Simulation summary

According to r2SCAN+U, CaCu(CO3)2 (No. 2) has a magnetization of 0.11 T.

At the r2SCAN meta-GGA level, ScHfCo2 (No. 123) shows a magnetization of 0.21 T and a spin polarization P at the Fermi energy of 59 %.